- trigonal Al7Si8 [P-3], spin polarisation off: r2SCAN formation enthalpy 0.12 eV/atom
- Co2Pd5GaS2 [I4/mmm]: r2SCAN bulk modulus K 147 GPa